Calculated properties

When a surface Zr atom (bonded to 6 O; 1.8 Å below the adsorbate-free surface's top heavy atom) beside intact adsorbed GaEt3 on hydroxylated monoclinic ZrO2(-111), with 4.5 bridging OH per nm² (coverage 0.75 per nm²) is calculated with PBEsol ΔSCF on r²SCAN+rVV10 geometries (remark: its lab check passed, but had no case like this; its calibration, in a metal, may not carry over; a bond of the surface opens; less sure for a transition metal in a compound), the Zr 3d5/2 binding energy (referenced to the vacuum level of the adsorbate-free surface, calibrated to one measured line) is 185.78 eV.

When a Zr atom (bonded to 4 N, and to F of the surface) of intact adsorbed Zr(NMe2)4 on Si(100)-(2×1), with one F on each dimer atom (coverage 0.85 per nm²) is calculated with r²SCAN ΔSCF on r²SCAN+rVV10 geometries (remark: its lab check passed, but had no case like this; its calibration, in a metal, may not carry over; at best metastable, as a reacted form is lower; less sure for a transition metal in a compound), the Zr 3d5/2 binding energy (referenced to the vacuum level of the adsorbate-free surface, calibrated to one measured line) is 186.44 eV.

We ran r²SCAN ΔSCF on r²SCAN+rVV10 geometries on a Zr atom (in C9H17N2Zr; bonded to 2 N and 5 C, and to O of the surface) of the adsorbed product of the step O-H* + ZrCp(NMe2)3 → O-Zr(C5H5)(NMe2)2* + HNMe2 on (OH + H)/Ge(100)-(2×1) (one pair per dimer, all OH on one side of the row) (at a coverage of 0.78/nm²) (remark: its lab check passed, but had no case like this; its calibration, in a metal, may not carry over; the product may have lower forms; less sure for a transition metal in a compound) and found that its Zr 3d5/2 binding energy (referenced to the vacuum level of the adsorbate-free surface, calibrated to one measured line) is 185.19 eV.

When a Zr atom (bonded to 3 N and 5 C, and to As of the surface) of intact adsorbed ZrCp(NMe2)3 on clean GaAs(110) (at a coverage of 0.74/nm²) is calculated with PBEsol ΔSCF on r²SCAN+rVV10 geometries (remark: its lab check passed, but had no case like this; its calibration, in a metal, may not carry over; less sure for a transition metal in a compound), the Zr 3d5/2 binding energy (referenced to the vacuum level of the adsorbate-free surface, calibrated to one measured line) is 185.57 eV.

We ran r²SCAN ΔSCF on r²SCAN+rVV10 geometries on a Zr atom (in C5H5Zr; bonded to 5 C, and to 3 O of the surface) of the adsorbed product of the step O-H* + (O)2Zr(C5H5)(NMe2)* → (O)3Zr(C5H5)* + HNMe2 (earlier: ZrCp(NMe2)3 binds at O-H and loses NMe2 as HNMe2, then the grafted group loses NMe2 as HNMe2 to another O-H) on amorphous SiO2 with 4.1 OH groups/nm² (at a coverage of 0.69/nm²) (remark: its lab check passed, but had no case like this; one small patch, and a learned potential made the glass; the surface is metastable, as it has a lower form; its calibration, in a metal, may not carry over; the product may have lower forms; less sure for a transition metal in a compound) and found that its Zr 3d5/2 binding energy (referenced to the vacuum level of the adsorbate-free surface, calibrated to one measured line) is 187.89 eV.

We ran PBEsol ΔSCF on r²SCAN+rVV10 geometries on a Zr atom (in C9H17N2Zr; bonded to 2 N and 5 C, and to 2 N and Al of the surface) of reacted ZrCp(NMe2)3 (split into C9H17N2Zr (on Al and N) and C2H6N (on Al)) on clean AlN(10-10) (at a coverage of 0.59/nm²) (remark: its lab check passed, but had no case like this; its calibration, in a metal, may not carry over; other products may be lower; less sure, as electrons probably drifted into a level that the hole pulls down; less sure for a transition metal in a compound) and found that its Zr 3d5/2 binding energy (referenced to the vacuum level of the adsorbate-free surface, calibrated to one measured line) is 186.43 eV.